DFT results

Within PBEsol, a Si atom occupying a Bi lattice site (SiBi) in Ba2In2Bi2P in C2/m (1 in every 8 substituted) is found to have a density of states within about 0.4 eV of the Fermi energy of 0.305 states/eV per atom.

Within HSE06, a neutral Ge vacancy defect (VGe) (next to 3 Au and 1 Ge) in Ba4Au5Ge3 in Cm (36-site supercell) is found to have a density of states within about 0.4 eV of the Fermi energy of 0.291 states/eV per atom.

Within HSE06, neutral antisite S on the Sn sublattice (S(Sn)) in VSn3S8 in R-3m (24-site supercell) is found to have a density of states within about 0.4 eV of the Fermi energy of 0.007 states/eV per atom, a total magnetic moment per cell of 2 μ_B and a largest atomic spin magnetic moment of 1.786 μ_B.

A neutral Ca vacancy defect (VCa) in CaMo2O4 in Cmcm (42-site supercell) was studied in HSE12, where its density of states within about 0.4 eV of the Fermi energy equals 0.152 states/eV per atom.

Ni2Ru2Co4Si3Ge in Pm was studied in LDA, where its density of states within about 0.4 eV of the Fermi energy equals 0.948 states/eV per atom, its spin polarisation in the vicinity of the Fermi level equals -5.97 % and its largest atomic spin magnetic moment equals 0.309 μ_B.

Within LDA, a neutral As vacancy defect (VAs) (next to 1 As, 1 Au and 2 Pt) in Pt3AuAs8 in R-3 (24-site supercell) is found to have a density of states within about 0.4 eV of the Fermi energy of 0.281 states/eV per atom.

Within r2SCAN+D3(BJ)-ATM, LaYSbO2 in I4mm is found to have a density of states within about 0.4 eV of the Fermi energy of 0.153 states/eV per atom.

Pt substituting for Rh in SrRhZnIn in R3m (1 in 8) was studied in r2SCAN+SOC, where its density of states within about 0.4 eV of the Fermi energy equals 0.518 states/eV per atom.

A Co atom occupying a Fe lattice site (CoFe) (next to 4 Al, 6 Fe and 4 Si) in Fe3AlSi2 in P4/mmm (1 in every 12 substituted) was studied in PBEsol+SOC, where its density of states within about 0.4 eV of the Fermi energy equals 0.527 states/eV per atom.

La4PdPt3P2As2O4 in Fmm2 was studied in PBEsol, where its density of states within about 0.4 eV of the Fermi energy equals 0.413 states/eV per atom.

Sr substituting for K in K2ScRuO6 in Fm-3m (1 in 8) was studied in HSE06, where its density of states within about 0.4 eV of the Fermi energy equals 0.374 states/eV per atom.

Within LDA, Nb2VMo in Fm-3m is found to have a density of states within about 0.4 eV of the Fermi energy of 1.256 states/eV per atom.

A neutral Ru-on-Rh antisite in YRuRh2C in P4/mmm (30-atom cell) was studied in HSE06, where its density of states within about 0.4 eV of the Fermi energy equals 0.394 states/eV per atom.

A Cr atom occupying a Sn lattice site (CrSn) in Heusler MnCo2Sn (1 in every 8 substituted) was studied in r2SCAN (remark: doubtful), where its density of states within about 0.4 eV of the Fermi energy equals 0.465 states/eV per atom, its spin polarisation in the vicinity of the Fermi level equals 15.76 %, its total magnetic moment per cell equals 42.2 μ_B and its largest atomic spin magnetic moment equals 3.620 μ_B.

Within PBEsol, an Al atom occupying a Li lattice site (AlLi) in MgLi3 in Pm-3m (1 in every 24 substituted) is found to have a density of states within about 0.4 eV of the Fermi energy of 0.421 states/eV per atom.

Within HSE06, TiIrZn2 in F-43m is found to have a density of states within about 0.4 eV of the Fermi energy of 0.536 states/eV per atom.

W substituting for Nb in Nb3Cr3C in Fd-3m (1 in 12) was studied in HSE06, where its density of states within about 0.4 eV of the Fermi energy equals 0.484 states/eV per atom.

Within HISS, SrHfIr2Al in I-4m2 is found to have a density of states within about 0.4 eV of the Fermi energy of 0.407 states/eV per atom.

Within LDA, Ba3SrSi6 in Amm2 is found to have a density of states within about 0.4 eV of the Fermi energy of 0.484 states/eV per atom.

Neutral antisite Au on the Ni sublattice (AuNi) (5-fold site) in Ca2AuNi3Ge4 in P-4m2 (30-site supercell) was studied in PBEsol, where its density of states within about 0.4 eV of the Fermi energy equals 0.492 states/eV per atom.

A Ru atom occupying a W lattice site (RuW) in hexagonal WC in P-6m2 (1 in every 18 substituted) was studied in vdW-DF-cx, where its density of states within about 0.4 eV of the Fermi energy equals 0.136 states/eV per atom.

Neutral antisite Cu on the Al sublattice (CuAl) (next to 6 Al, 4 Cu and 2 Pt) in Pt3Cu2Al3 in P4mm (32-site supercell) was studied in optB88-vdW, where its density of states within about 0.4 eV of the Fermi energy equals 0.360 states/eV per atom.

Within HSE06, a Cu atom occupying a Ni lattice site (CuNi) (12-fold site) in Ti5Ni7 in P-3m1 (1 in every 21 substituted) is found to have a density of states within about 0.4 eV of the Fermi energy of 0.780 states/eV per atom.

Within optB88-vdW, Hf3Ta2S2Se8 in P1 is found to have a density of states within about 0.4 eV of the Fermi energy of 0.303 states/eV per atom.